Computed values

Within DFT (r2SCAN), Sn5Si3C4Ge4 (No. 8) is found to have a mean distance from Si to its 2 nearest neighbours of 1.921 Å and a mean distance from Sn to its 2 nearest neighbours of 2.259 Å.

Within r2SCAN+D3(BJ), SiSTe (No. 14) is found to have a mean distance from Si to its 2 nearest neighbours of 2.142 Å.

Sr4CdInSnSi (Cm) was studied in DFT (r2SCAN), where its mean distance from Si to its 2 nearest neighbours equals 2.733 Å and its mean distance from Sn to its 2 nearest neighbours equals 2.962 Å.